Calculated properties

Within PBEsol0, Al₂AsIn₄P₃Sb₂ in R3, #146 is found to have a theoretical band gap of 1.14 eV.
V4Pd in Fmmm (at 8 GPa) was studied in r²SCAN, where its theoretical band gap equals 0.00 eV.